First-principles data

HfN (hafnium(III) nitride) [Fm-3m], Os hopping between interstitial positions
functional: optB86b-vdW on r2SCAN geometries
remark: not checked against measurements
migration barrier in all three dimensions: 0.57 eV
dissolution energy of Os at the rate-limiting saddle point (reference: bulk osmium): 11.05 eV
ΔE (true interstitial − most stable form, on a host atom's site): 0.23 eV
Em for the direct interstitial mechanism, solute never residing on a host site: 0.34 eV

single oxygen vacancy near the interface between (100)-oriented orthorhombic HfO2 and the amorphous SiO2 beneath it, interface 1, 1.8 Å deep in orthorhombic HfO2, Hf coordination 3
functional: DFT-r2SCAN
remark: one site in one model; one charge is only metastable; the defect moves or rebonds away from this site; the same calculation in HSE06 missed its lab check
ε(+2/+1) − E_VBM (orthorhombic HfO2): 5.18 eV

wurtzite GaN [P63mc], Mn on Ga's site next to a vacancy of Ga, charge 0, spin 5/2, about Cs symmetry, nucleus: Ga with 4 N at 1.93 to 1.95 Å, 3.21 Å from the atom with the most spin, mean of 2 alike
functional: DD-PBE0 on HSE06 geometries
remark: may be spin-contaminated; the isotropic part lacks core polarization
A_iso(⁶⁹Ga): 11.4 MHz
⁶⁹Ga anisotropic hyperfine parameter b (A∥ = a + 2b): 0.86 MHz

TiSi [Pnma], Al migration by the vacancy mechanism, on Si's site, paired with a vacancy of Si, axes b < c < a
functional: DFT-r2SCAN
remark: not checked against measurements; activation energies built on it missed their lab check
energy barrier for migration parallel to [100]: 3.07 eV
upper-bound activation energy for migration in three dimensions: 3.15 eV
highest saddle-point energy for solute jumps, relative to the most stable solute–vacancy pair: 3.07 eV

diamond cubic elemental silicon, C_Si–Cr_i pair, N↑ − N↓ equivalent to 5 μB at q = +1 and 4 μB at q = 0, higher-lying local minimum at q = +1
functional: DFT-HSE06
remark: the pair isn't bound at some charges; from an extrapolated curve; such values missed their lab check
structural relaxation energy of the q = 0 state from the atomic positions of the q = +1 state: 0.85 eV
Huang-Rhys parameter for charge state 0, from the relaxed geometry of charge state +1: 45

Mg solute at the Σ9 (114)[1-10] STGB in fcc Rh, dopant on Rh site, 3.26 dopant atoms/nm²
functional: PBEsol + Landauer transport
remark: the same calculation in r2SCAN missed its lab check on pure metals' clean boundaries; may not be converged
additional specific resistance due to the solute: 0.198 fΩ m²
specific resistance: 0.616 fΩ m²
1 − T̄ (T̄ = mean electron transmission probability): 59.2 %
Landauer conductance per unit cross-sectional area: 0.9608 ×10¹⁵ S/m²

amorphous gallium-zinc oxide (1:5 Ga:Zn), H atom (neighbours Zn at 1.67 Å (which has 3 O), Zn at 1.74 Å (3 O); nearest O at 2.90 and 2.92 Å) at an O vacancy holding one H (charge 0; as H on metal; the missing O was bonded to 1 Ga and 2 Zn; nearest metals Zn at 1.8 Å, Zn at 2.1 Å, Zn at 2.7 Å, Ga at 2.7 Å and Zn at 2.8 Å)
functional: DFT-r2SCAN
remark: a learned potential made the glass; this form is never the stable one in HSE06
spin-up minus spin-down s-electron count in the atomic PAW sphere: 0.002 electrons

bare Al(111) slab, O atom (in C6H5CoO; bonded to C) of the adsorbed product of the step CoCp(CO)2 → Co(C5H5)(CO)* + CO*, areal coverage of 0.91 per square nanometer
functional: r2SCAN+rVV10
remark: the product may have lower forms
length of the O–C bond: 1.17 Å
vertical position with respect to the top non-H surface atom prior to adsorption: 2.7 Å

solid Gd(thd)3(bipy), molecular solid, P-1, 2 f.u. per primitive cell, assumed isostructural with the dysprosium analogue
functional: rev-vdW-DF2
dens.: 1.347 g/cm^3
lowest zone-centre optical phonon wavenumber: 27 cm^-1

TiCpCl3 adsorbed on Al-terminated γ-TiAl(110) precovered with 17.5 Al per nm², surface cell area 1.37 nm²
functional: rev-vdW-DF2
remark: this method missed its lab check on clean surfaces; an adsorbed state may be short-lived
ΔE_ads (negative for stable adsorption): -1.21 eV

m-zirconium oxide, point defect Cl_O, O site with 3 Zr ligands, mean bond length 2.09 Å, net spin moment 1 μB when the charge is +2 and 0 μB when it is +1
functional: DFT-r2SCAN
remark: one charge is never the lowest (negative U); one charge would lose its carrier to a band; the host also self-traps holes; from an extrapolated curve; such barriers missed their lab check, and real ones can be far lower
classical activation energy for hole capture at charge +1, from the CC diagram: 0.33 eV
non-radiative hole-capture barrier by Marcus theory, starting from charge state +1: 0.35 eV

AbC BaC-stacked HfSSe on ZrS2, with HfSSe ordered Se-Hf-S from the bottom, stacking order: bottom → top, anions: uppercase, in-plane lattices: strained to match
functional: optB86b-vdW
remark: not checked against measurements
electrostatic potential difference (vacuum above minus vacuum below): -33.9 mV
frequency of the shearing vibration between rigid layers: 14.1 cm^-1
layer-breathing mode (LBM) frequency for rigid layers: 33.9 cm^-1

amorphous In-Zn oxide (In:Zn = 1:3), Zn atom (bonded to 4 O; 3.14 Å from the defect) at an O vacancy holding two H (charge 0; as two H on metals; the missing O was bonded to 4 Zn; nearest metals Zn at 1.7 Å, Zn at 2.0 Å, Zn at 2.5 Å, Zn at 3.1 Å and Zn at 3.4 Å)
functional: DFT-r2SCAN
remark: not checked against measurements; a learned potential made the glass; includes a lasting rearrangement of the glass; with the core hole its sign may differ
initial-state Zn 1s core-level binding energy shift relative to the Zn average in the defect-free film: 0.58 eV
initial-state contribution to the Zn 1s binding energy shift, referenced to the same atom with no defect present: 0.27 eV

GaAs [F-43m], B on Ga's site at the Ga core of the perfect 60° dislocation, Burgers vector 1/2⟨110⟩, line along ⟨110⟩, glide plane (111), core structure: glide set, with a 5/7 ring and a single period, one defect per 16.0 Å of line
functional: DFT-r2SCAN
B nearest-neighbour distance at the dislocation core (q = 0): 2.09 Å
Löwdin atomic charge of B at the dislocation core (defect charge state 0): -0.42 e
distance r from the core center, most stable site, charge state 0: 4.4 Å
excess Voronoi volume, in the undecorated dislocation core, of the lowest-energy site for defect charge 0: -6.6 %

outward diffusion of O at the Si-terminated NbSi2(10-12) surface, the most weakly bound atom of an adsorbed layer of 9.8 O atoms/nm² (10 per cell), with the others left on the surface, from its most stable site up to 2.15 Å deep to that on the surface
functional: BEEF-vdW on rescaled rev-vdW-DF2 geometries
remark: not checked against measurements; the layer reconstructs the surface, and other reconstructions may be lower; metastable, as a structure with another adatom moved lies lower; the saddle leads to a state with another adatom moved; not the effective barrier, as the route passes a lower minimum that would trap the atom
transition-state energy relative to the initial state, excluding zero-point energy: 1.89 eV

N-incorporated GeO2 on Ge(001), Ge dangling bond (backed by three Ge) (charge 0; spin moment 1 μB; 0.9 Å into the Ge from the interface; nearest its centre are Ge at 0.0 Å, Ge at 2.5 Å and Ge at 2.5 Å) in a stack
functional: PBEsol on HSE06 geometries
remark: atoms' shifts narrowly missed their lab check; one small model of the interface
defect-induced Ge 2p core-level binding-energy shift without final-state effects, for an individual atom 0.0 Å from the defect centre: -0.04 eV
initial-state ΔBE(Ge 2p) due to the defect (single atom, lower ΔBE of 2 site types 2.5 Å from defect center): -0.12 eV
defect-induced initial-state Ge 2p binding-energy shift for one atom 2.5 Å from the defect center (higher-valued of 2 site types at that distance): 0.03 eV
defect-induced Ge 2p core-level binding-energy shift without final-state effects, for an individual atom 2.6 Å from the defect centre: -0.11 eV
defect-induced O 1s core-level binding-energy shift without final-state effects, for an individual atom 3.0 Å from the defect centre: 0.15 eV
defect-induced Ge 2p core-level binding-energy shift without final-state effects, for an individual atom 3.7 Å from the defect centre: 0.02 eV

monoclinic HfO2 [P21/c], Sn on Hf's site next to interstitial Li, charge 0, spin 1/2, about C1 symmetry, nucleus: Sn with 6 O at 2.05 to 2.45 Å and 1 Li at 2.40 Å, part of the defect and with the most spin
functional: DFT-HSE06
remark: this charge is never the stable one
atomic spin population (Voronoi partitioning): 0.394 electrons
site-projected net spin of s character (PAW sphere): 0.498 electrons
l = 1 component of the spin population in the atom's PAW sphere: 0.058 electrons
d-orbital spin population in the atom's PAW sphere: -0.003 electrons
f-electron spin density integrated over the atomic PAW sphere: 0.001 electrons

rutile tin(IV) oxide [P42/mnm], point defect Ag_Sn, charge 0, spin 1/2, about C2h symmetry, nucleus: O with 2 Sn at 2.02 Å and 1 Ag at 2.17 Å, 2.17 Å from the atom with the most spin, mean of 2 alike
functional: DD-PBE0 on HSE06 geometries
isotropic part of the ¹⁷O hyperfine tensor: -74.5 MHz
anisotropic part b of the ¹⁷O hyperfine interaction (A∥ = a_iso + 2b): -38.4 MHz
e²qQ/h for ¹⁷O: 7.90 MHz
atomic spin population (Voronoi partitioning): 0.234 electrons

Ga on Si's site near the interface of Si3N4 on the polar faces of GaN, 1.7 Å into the amorphous Si3N4 from interface 1, the Ga face, (0001), of GaN against Si3N4, at a site bonded to 4 N
functional: DFT-HSE06
remark: one site in one model
net spin moment of the cell at charge 0: 1 μ_B
shortest bond distance from the Ga atom, to a neighbouring N, charge state 0: 1.871 Å
q_IAO(Ga), charge state 0: 0.88 e
largest atomic Hirshfeld spin population, on N, charge state 0: 0.58 μ_B

atomic N adsorbed on hydroxylated α-Al2O3(1-102), with 4.1 terminal OH and 4.1 bridging OH per nm², surface concentration 0.82E14 cm-2
functional: RPBE-D3//r2SCAN+rVV10
remark: not checked against measurements; at best metastable, as a reacted form is lower in r2SCAN+rVV10; a bond of the surface opens
binding energy to the surface (negative if bound): -1.33 eV
adsorption energy relative to ½ N2: 3.73 eV

ferroelectric strontium bismuth tantalum oxide, point defect Li_Sr
functional: DD-RSH-CAM
remark: a charge may not be stable; this method missed its lab check
acceptor level (0/-) above Ev: 1.10 eV
acceptor level (0/-) below Ec: 3.33 eV

amorphous Si4O5N2 network, reaction Si-O + HCl → Si-Cl + H-O of one molecule with one Si-O bond, minimum over the sampled bonds of this type
functional: PBE0-D3(BJ) on r2SCAN+rVV10 geometries
remark: the same calculation in r2SCAN+rVV10 missed its lab check on reaction energies; a learned potential made the glass
reaction energy ΔE referenced to the isolated molecule and the bare glass, negative if favorable: -0.51 eV

reaction AlH3(N(CH3)3)* → AlH3* + N(CH3)3* on Al/Sc-terminated Al3Sc(111) precovered with 2.5 (MeCp) per nm², surface cell area 2.03 nm²
functional: harmonic transition-state theory on rev-vdW-DF2
remark: this method missed its lab check on clean surfaces' barriers; the surface itself rearranges; the layer rearranges into a higher form than its reference, and a lower one may exist; may include a further rebuilding of the surface; may be too fast, as any rise to the separated fragments isn't counted
log10 of the reactive uptake coefficient at 300 °C, excluding site blocking by the layer: -1.9

a Ga vacancy near the interface of pseudomorphic Al0.25Ga0.75N on GaN(0001), 4.2 Å into the Al0.25Ga0.75N from interface 1, the Ga face, (0001), of GaN against Al0.25Ga0.75N, at a site bonded to 4 N
functional: DFT-HSE06
remark: one site in one model; this method missed its lab check
Fermi contact coupling of 14N at the atom carrying the most spin, charge state -1: 17.3 MHz